compound; space group; case; functional; remark; isotropic ⁵³Cr hyperfine coupling constant [MHz]; anisotropic hyperfine constant b of ⁵³Cr (A∥ = a + 2b) [MHz]
zinc-blende GaP; F-43m; Cr on Ga's site, charge 0, spin 3/2, about C3v symmetry, nucleus: Cr with 4 P at 2.36 to 2.38 Å, part of the defect and with the most spin; HSE06 hybrid DFT; "transition-metal guests' couplings missed their lab check; the orbital term is left out, and may be large"; 13.3; -4.41